the (11-20) CuPt-ordered Ga0.5In0.5As surface (4.2 Å thick) was studied in hybrid DFT (HSE06), where its electron affinity equals 3.28 eV.